Calculated properties

When Bi2CaO6Rh [P21/c, monoclinic] is calculated with r2SCAN, the dNN(Rh–O) is 1.99 angstrom, the dNN(Bi–O) is 2.30 angstrom and the dNN(Ca–O) is 2.31 angstrom.
We ran r2SCAN on BCo2RhSc [P4/mmm, tetragonal] and found that its dNN(Co–B) is 1.95 angstrom, its dNN(Rh–B) is 2.03 angstrom and its dNN(Sc–Rh) is 2.75 angstrom.
When Pd2SiSr [Pmmn, orthorhombic] is calculated with r2SCAN, the dNN(Pd–Si) is 2.49 angstrom and the dNN(Sr–Pd) is 3.18 angstrom.
We ran r2SCAN on Gd3O7V [C2221, orthorhombic] and found that its dNN(V–O) is 1.76 angstrom and its dNN(Gd–O) is 2.23 angstrom.
When B2BaRh2 [Fddd, orthorhombic] is calculated with r2SCAN, the dNN(Rh–B) is 2.13 angstrom and the dNN(Ba–Rh) is 3.12 angstrom.
When As4IrNi3Y2 [P-4m2, tetragonal] is calculated with r2SCAN, the dNN(Ni–As) is 2.30 angstrom, the dNN(Ir–As) is 2.46 angstrom and the dNN(Y–As) is 3.12 angstrom.
We ran r²SCAN+U on FeO8P2Yb [C2/m, monoclinic] and found that its dNN(P–O) is 1.51 angstrom, its dNN(Fe–O) is 1.92 angstrom and its dNN(Yb–O) is 2.20 angstrom.
We ran r²SCAN+rVV10 on Mn2ScTe6Tl3 [C2/m, monoclinic] and found that its dNN(Mn–Te) is 2.85 angstrom, its dNN(Sc–Te) is 2.91 angstrom and its dNN(Tl–Te) is 3.30 angstrom.